Simulation summary

Within PBEsol against the same mixture, SmPt2B2C (I4/mmm, No. 139) (compare: mixture) is found to have a PBEsol decomposition energy ΔE_decomp (compound minus competing-phase mixture) of 26 meV atom⁻¹.
Within RPBE, a (0 0 1)-oriented LaCoGa2Ge surface (I4mm, No. 107) is found to have a final-state energy E_FS for CH4 dissociation (adjacent fragments, RPBE) of 0.59 eV.
Cs3ScICl5 (P21/m) was studied in r2SCAN+rVV10, where its total magnetic moment per atom equals 0.00 μB per atom.
Within VASP (PBEsol, Makov-Payne), threefold vacancy beside Ti in HfO2 at Δμ(O) = −4 eV is found to have an E_relax for the first trapped electron of 0.955 eV, an optical trap depth of the first electron of 2.40 eV and an E_B of 0.485 eV.
Ho2MgSe4 (Fd-3m) was studied in r2SCAN+rVV10, where its theoretical density equals 5.82 g/cm³ and its energy above the convex hull of competing phases equals 6 meV atom⁻¹.
Within PBE, a (10-11)-oriented CePa2 surface (P6/mmm, No. 191) is found to have a surface energy per unit area of 1.20 J/m2.
Within VASP (PBEsol), SnSe, doped with 10^18.15 cm⁻³ Na, grown at 325 °C with anion share 1 and 10^−2.5 bar of hydrogen, annealed at 275 °C (remark: an upper limit) is found to have a log10 of the compensating charge concentration in cm⁻³ of 12.
Li6CaThN4 (P2/m, No. 10) was studied in r2SCAN, where its theoretical density equals 4.85 g/cm³, its energy above the convex hull of competing phases equals 50 meV atom⁻¹ and its cohesion energy equals 3.85 eV atom⁻¹.
a (1 0 -1)-oriented monoclinic ThC2 surface was studied in r2SCAN+rVV10, where its surface energy per unit area equals 1.25 J/m2.
CsGeF3 (R3m, No. 160) was studied in HSE06, where its calculated E_g equals 4.90 eV.
10^19.91 cm⁻³ Ga-doped Ge after growth at 720 °C in 10^−1 bar of hydrogen followed by an anneal at 300 °C was studied in VASP (PBEsol with hybrid band edges), where its log₁₀(p/cm⁻³) equals 19.91, its acceptor ionization energy equals 0.00817 eV, its log10 of the compensating charge concentration in cm⁻³ equals 12.14 and its dopant supersaturation equals -0.358 eV.
Li2BaI4 (I422, No. 97) was studied in r2SCAN+rVV10, where its formation energy from the elements equals -1.64 eV atom⁻¹.